Σ5 (210)[001] symmetric tilt grain boundary in bcc Fe
functional: DFT (PBEsol)
remark: not checked against measurements; the boundary has opposed moments; the cleaved cell has opposed moments
W_sep: 4.37 J/m²

(532)[-111] Σ19 symmetric tilt GB in CsCl-structured IrAl
functional: DFT (PBEsol)
remark: not checked against measurements; may depend on the cell's size
W_sep: 3.65 J/m²

the Σ13 (31-40)[0001] symmetric tilt grain boundary in hcp Re
functional: r2SCAN meta-GGA
remark: not checked against measurements; the cut leaves faces that lie above the crystal's plain ones
W_sep: 5.63 J/m²

Σ17 (223)[1-10] STGB in CsCl-type RhAl
functional: RPBE
remark: not checked against measurements
W_sep: 2.57 J/m²

pair of cubic L1_2 Al3Sc(111) leads joined through 8.1 × 10¹⁴ atoms cm⁻² of fluorine, layers from bottom to top, close-packed rows in parallel, the two leads related by a twin
functional: RPBE
remark: the same calculation in r2SCAN missed its lab check; an idealized interface; a lower structure may exist
W_sep at the weakest cut: 0.91 J/m²

Σ3 (552)/(112) asymmetric tilt grain boundary about [1-10] in NiAl (CsCl structure)
functional: r2SCAN meta-GGA
remark: not checked against measurements; a lower structure may exist; the cut leaves faces that lie above the crystal's plain ones
W_sep: 3.75 J/m²

Σ13 (510)[001] symmetric tilt grain boundary in θ-CuAl2
functional: r2SCAN meta-GGA
remark: not checked against measurements; a lower structure may exist
W_sep: 2.19 J/m²

Σ73 (1 1 12)[1-10] symmetric tilt grain boundary in bcc Ta
functional: RPBE
remark: not checked against measurements
W_sep: 3.98 J/m²

Σ77 (645)[11-2] symmetric tilt grain boundary in bcc Mo
functional: RPBE
remark: not checked against measurements
W_sep: 3.85 J/m²

Σ3 (110)/(114)[1-10] asymmetric tilt grain boundary in fluorite CoSi2
functional: DFT (PBEsol)
remark: not checked against measurements; may include another fault beside the boundary; a lower structure may exist; may not be converged; may depend on the cell's size
W_sep: 3.25 J/m²

(410)[001] symmetric tilt CSL boundary (Σ = 17) in B1-phase TiC
functional: r2SCAN meta-GGA
remark: not checked against measurements
W_sep: 2.07 J/m²

the (-201) twin boundary in β-Ga2O3
functional: r2SCAN meta-GGA
remark: not checked against measurements
W_sep: 1.90 J/m²